Simulation summary

r2SCAN run on added oxygen atom in amorphous Ni55W45, in one cell, at the highest saddle of the easiest endless path, with nearby atoms W 1.99, W 2.00, W 2.03, Ni 2.28, W 2.39 Å away (remark: a learned potential made the glass) finished: imaginary vibrational frequency of O in the fixed host, lowest of three modes = 205 1/cm, median of the three oxygen vibration frequencies in the frozen-host approximation = 477 1/cm, highest of the three normal-mode frequencies of oxygen in a rigid host = 631 1/cm